Computed values

Compound	System	Method	Remark	Result
rhombohedral HfO$_{2}$ (111) slab model (space group R3, No. 146, 8 cation layers, no substrate)	orientation given for a 5.1 × 5.1 × 5.1 Å bulk cell, uncapped, face labels follow the film's initial, as-cut polarization	one-shot HSE06 on r²SCAN+rVV10 orbitals and geometries	not checked against measurements; the film left that phase as it relaxed, and what it became depends on the search	slab energy in excess of the bulk crystal divided by the total area of both surfaces 0.712 J/m²; energy difference E − E$_{m}$ (m: bulk monoclinic P21/c phase) 333.5 meV per cation
slab model of the orthorhombic Pca21 ZrO$_{2}$ (101) surface (free-standing, 8 cation layers)	top and bottom surfaces each with 3 adsorbed H$_{2}$O per 37 Å² cell, polar direction c	r²SCAN+rVV10	not checked against measurements; includes the effect of the field from its faces' net charge; it may have no barrier to the lower form; only metastable	slab energy in excess of the bulk crystal and free H$_{2}$O at 0 K, divided by the total area of both surfaces 0.099 J/m²; relative energy ΔE taking the bulk m-phase (P21/c) and isolated H$_{2}$O at 0 K as zero 63.5 meV per cation; relative energy (vs. this slab's lowest-energy structure found) 101 meV per cation
vacuum-separated Hf$_{0.5}$Zr$_{0.5}$O$_{2}$ (110) slab containing 6 cation planes and constructed from the tetragonal structure (space group P42/nmc)	indexed on a 3.6 × 3.6 × 5.2 Å cell, Hf and Zr in alternate planes, with 1 × (3 O replaced by 2 N) on each face per 26 Å² cell	PBEsol on r²SCAN+rVV10 geometries	not checked against measurements; the film left that phase as it relaxed, and what it became depends on the search	slab excess energy over the bulk crystal and isolated NH$_{3}$ and H$_{2}$O at 0 K, divided by the combined area of both faces 4.199 J/m²; energy above the monoclinic bulk (space group P21/c), with NH$_{3}$ and H$_{2}$O referenced to the free molecules at 0 K 1252.3 meV per cation; net energy cost per swap of 3 O in the bare film for 2 N, supplied by NH$_{3}$ with loss of H$_{2}$O (negative if downhill) 3.825 eV; magnitude of the vacuum-level step across the film 0.04 eV